Computed values

Compound, Space group, Case, Theory, Result
Ni₃Pt₂CoFe₂, No. 47, -2.25% uniaxial strain along [100], EAM (force field), V/N 11.6 A^3/atom
sodium chromate (Na₂CrO₄), No. 148, -0.5% biaxial strain in the (0001) plane, r2SCAN, strain energy per atom 0.185 meV per atom; average in-plane stress (σ_xx + σ_yy)/2 (tensile > 0) -0.396 GPa
InGeP, No. 8, -, OFR2, electronic DOS in a window of about ±0.2 eV centered on the Fermi energy 0.360 states/eV per atom
CuLi₇, No. 65, -, r2SCAN, V/N 18.2 A^3/atom